First-principles data

LAK on r2SCAN geometries run on amorphous InGaZnO4 quenched at 3 K/ps, O atom (bonded to 3 In and 1 Ga at 1.95 to 2.34 Å), quenched, defect-free, sample ID 7 (remark: such values missed their lab check; a learned potential made the glass) finished: ¹⁷O C_Q = -2.58 MHz